According to r2SCAN-L, the point defect Mg_Be in BeCdSe2 (space group Pmn21) (substitution level 1/8) has a calculated widest band gap in the vicinity of the Fermi level of 1.736 eV and a calculated ε(lowest unoccupied) − ε(highest occupied) of 1.736 eV. According to DFT-LDA, the neutral point defect Te_S (site 2 of 2) in Mo3S3SeTe2 (space group Cm) (36-atom host supercell) has a calculated widest band gap in the vicinity of the Fermi level of 0.672 eV and a calculated ε(lowest unoccupied) − ε(highest occupied) of 0.672 eV. At the TM level, CsLaTe2 (space group R-3m) shows a calculated widest band gap in the vicinity of the Fermi level of 1.647 eV and a calculated ε(lowest unoccupied) − ε(highest occupied) of 1.647 eV. At the PBEsol+U level, the neutral point defect Zn_Cd in MgCdZnO3 (space group P63mc) (48-atom host supercell) shows a calculated widest band gap in the vicinity of the Fermi level of 0.761 eV and a calculated ε(lowest unoccupied) − ε(highest occupied) of 0.761 eV.